Simulation summary

We ran RPBE ΔSCF on r2SCAN+rVV10 geometries on a surface Pd atom (bonded to 9 Pd, and to Mo of the adsorbate; level with the adsorbate-free surface's top heavy atom; one of 2 alike) beside the adsorbed product of the step MoCl5 → MoCl4* + Cl* on bare Pd(111) slab (surface concentration Γ = 0.95 nm⁻²) (remark: its lab check passed, but had no case like this; may be in another magnetic state; the product may have lower forms) and found that its Pd 3d5/2 core-level binding energy relative to E_F (calibrated against one experimental peak) is 334.79 eV and its Pd 3d5/2 core-level shift with respect to the substrate line is -0.29 eV.